Na2Hf2SnTe6 (space group C2/m, No. 12); r2SCAN+rVV10; mean Bader basin volume (Na) 10.1 Å³; mean Bader basin volume (Hf) 15.3 Å³; mean Bader basin volume (Sn) 24.1 Å³; mean Bader basin volume (Te) 44.9 Å³